Simulation summary

Ag₂GeS₂Te [#36] by r2SCAN meta-GGA -> E_f -0.23 eV per atom
CdRb₂GeS₄ [#82] by DFT (PBEsol) -> E_f -0.87 eV per atom
AuCs₅O₂Te [#123] by HSE06 hybrid DFT -> E_f -1.04 eV per atom
AlZn₂Cu₃ [#65] by DFT (PBEsol) -> E_f -0.15 eV per atom